Simulation summary

crystal	method	remark	Gibbs free energy change on adsorption (harmonic) at 200 °C and 10 Pa [eV]	Gibbs free energy change on adsorption (harmonic) at 300 °C and 10 Pa [eV]	Gibbs free energy change on adsorption (harmonic) at 400 °C and 10 Pa [eV]
BH3/Mo(111)	r2SCAN+rVV10//rev-vdW-DF2	the same calculation in rev-vdW-DF2 missed its lab check on binding energies	-1.93	-1.69	-1.44